compound, space group, functional, enthalpy of formation [eV atom⁻¹]
Sc2MgRh4Ga, R-3m, DFT-r2SCAN, -0.94
Ni2CuAu, I-4m2, DFT-r2SCAN, 0.08
Cr2Cu2As3O, P4/nmm, r²SCAN+rVV10, -0.44
Au3In2Sb, Cmcm, DFT-r2SCAN, -0.20
BaMgSnAs2, Cmc2_1, r²SCAN+rVV10, -0.85
Sc2ZnS, Cmcm, DFT-r2SCAN, -1.24
BaYbI4, P2/m, r²SCAN+rVV10, -1.85
Sr8PdIn2, C2/m, DFT-r2SCAN, -0.33
In2(TeO3)3, Pnma, DFT-r2SCAN, -1.39
NaCuCrTe3, P21/m, r²SCAN+rVV10, -0.50
YNb2Pd9, I4/mmm, DFT-r2SCAN, -0.56
Ag3AuSn6, P21/c, DFT-r2SCAN, 0.08
SrSc4Mg5, P4/mmm, DFT-r2SCAN, -0.02
C10H10Cl2HgN6O2, P-1, r²SCAN+rVV10, -0.24
SrMn5Cl12, C2/m, r²SCAN+U+rVV10, -1.80
Rh5Te8, P-3m1, DFT-r2SCAN, -0.43
Rb3U2O7, Cmcm, r²SCAN+U, -2.93
Li3CeU2S6, C2/m, DFT-r2SCAN, -1.83
Na3Pb2NpSe6, C2/m, r²SCAN+rVV10, -1.15
RaYb2F8, C2/m, DFT-r2SCAN, -4.17
GdAg3P2S8, C2/c, DFT-r2SCAN, -0.67
LiTlThSe3, Cmcm, r²SCAN+rVV10, -1.48
C10H12Co2N2O10, P2_1/c, r²SCAN+rVV10, -0.68
Sr4SbAsI2, P2/m, r²SCAN+rVV10, -1.63
PuRhPdAu, Pmmm, DFT-r2SCAN, -0.62
Li3HfV2Se6, C2/m, DFT-r2SCAN, -1.34
RbLiIrCl6, P312, r²SCAN+rVV10, -1.36
VNi4Rh2, P1, DFT-r2SCAN, -0.12
Ba2BiAt, R-3m, r²SCAN+rVV10, -1.49
KGdSe2, R-3m, r²SCAN+rVV10, -2.02
C20H26CdN4O12S2, P-1, r²SCAN+rVV10, -0.48
Li3TmSc2Se6, C2/m, DFT-r2SCAN, -1.87